Simulation summary

Crystal  Symmetry  System  Theory  Remark  Result
ordered MoS0.25Se0.75Te  Cm  +1.2% [010]/[100] shear strain  revTPSS  -  conduction-band effective mass 0.62 mₑ
Fe5Al4Ge  P4/mmm  -  MACE-MPA-0 (machine-learned potential)  -  Hill-averaged shear modulus GH 94.26 GPa; aggregate Young's modulus Y (VRH) 233.6 GPa; C11 222.0 GPa; C12 112.3 GPa; C13 111.1 GPa; C33 228.6 GPa
Ti4Ru5Al  P4/mmm  -  OFR2  -  density of states within about 0.2 eV of the Fermi energy 0.240 states/eV per atom
VRhTe  F-43m  -  SevenNet-l3i5 (machine-learned potential)  -  Hill-averaged shear modulus GH 16.62 GPa; aggregate Young's modulus Y (VRH) 46.94 GPa; C11 104.2 GPa; C12 82.00 GPa; C44 21.77 GPa; ν_VRH 0.412
C22H18O2  P-1  at 1 GPa  SG4  -  theoretical direct band gap 1.929 eV
manganese diselenide  R-3m  -  hybrid DFT (HSE06)  -  theoretical band gap Eg 0.00 eV
Ga2TeSe  P-3m1  -  HSE06+D3  -  cell volume per atom 28.0 Å³/atom
Ru4CuAl5  P4/mmm  uniaxial strain ε = -1.5% along [100]  TASK  -  density of states within about 0.2 eV of the Fermi energy 0.541 states/eV per atom
NbMn2Ga  Fm-3m  ferromagnetic (110) sheets with alternating magnetization  DFT (PBEsol)  -  theoretical band gap Eg 0.00 eV
WCo7  Fm-3m  -  PET-OMat-S (machine-learned potential)  without LO-TO splitting  highest optical phonon frequency at Γ 270 1/cm
ordered ZnS0.5Se0.25Te0.25  P3m1  uniaxial strain ε = -2% along [0001]  HSE06@PBE  -  theoretical direct band gap 1.241 eV
Hf6SnBi2  P-62m  -  DFT (PBEsol)  -  B0 118 GPa
TaSn2PtS8  P2/m  -  LDA (VWN)  -  density of states within about 0.4 eV of the Fermi energy 0.242 states/eV per atom
TiPd2Ag4  C2/m  +1% strain along the [010] axis, no transverse cell relaxation  OFR2  -  theoretical band gap Eg 0.00 eV
Sr2HgAsSb  Cmc21  -0.5% biaxial strain in the (001) plane  evGW0@r2SCAN  -  theoretical band gap Eg 0.36 eV
MgMnCoPt  P-42m  -  DFT (r2SCAN)  -  density of states within about 0.4 eV of the Fermi energy 0.621 states/eV per atom; degree of spin polarisation around EF -37.65 %; highest spin magnetic moment among all atomic sites 3.736 μB
GaB4N3P2  R3m  -  DFT (r2SCAN)  -  photon energy at which the absorption coefficient reaches 10 μm⁻¹ 4.319 eV; reflectivity R(λ = 589 nm) 21.68 %; real part of the complex refractive index at 589 nm 2.742; k (589 nm) 0.023; real part of the complex refractive index at 193 nm 3.353; k (193 nm) 1.201
CsKSnF6  P312  -  PBEsol+D3(BJ)  doubtful: it relaxed to a cell whose proportions differ from the given one's by over 8%  cell volume per atom 19.9 Å³/atom
WTi2Ge2Si4  C2/m  -  PET-MAD-S 1.6 (machine-learned potential)  without LO-TO splitting  highest optical phonon frequency at Γ 354 1/cm
Ba4WSnO8  P4/mmm  -  mBEEF  -  reflectivity R(λ = 589 nm) 6.566 %; real part of the complex refractive index at 589 nm 1.643; k (589 nm) 0.220; real part of the complex refractive index at 193 nm 2.252; k (193 nm) 0.484
LiAgAl2Se4  I-4  -  DFT (r2SCAN)  -  conduction-band effective mass 0.21 mₑ
NiFe2Se4  C2/m  (001) plane strained biaxially by -2.25%  PBEsol+DMFT  -  largest screened d-shell local moment in the paramagnetic phase 1.744 μB; largest equal-time local magnetic moment of any d shell 2.358 μB; quasiparticle mass enhancement 3.182
AgGaO2  Pna21  -1% biaxial strain in the (100) plane  DFT (r2SCAN)  -  median photon energy of the optical transitions 6.781 eV; E_strain 0.628 meV atom⁻¹; mean in-plane normal stress in the tension-positive convention -0.628 GPa
Mg3Se2S  Pm  -  DD-r2SCANH  -  theoretical band gap Eg 4.70 eV